Simulation summary

rev-vdW-DF2 run on reaction Ir(CH2CHCHCH2)(Cp)* → Ir(Cp)* + CH2CHCHCH2* on Ir(111) precovered with 5.6 NH per nm², A = 1.61 nm² (remark: the layer has a lower arrangement that the search missed; counts from the reactant's rearranged layer; the top may be too high, as its layer is in a higher form than the reactant's; the search may have missed a lower arrangement of the layer; DFT didn't follow the whole path) finished: Ir–C distance in the transition state, breaking bond = 2.58 Å, ν‡ (magnitude of the imaginary frequency, fixed slab) = 149 1/cm, net Bader charge of the adsorbate at the transition state = 0.08 e, ΔE_ZPE‡ for the forward reaction = -0.08 eV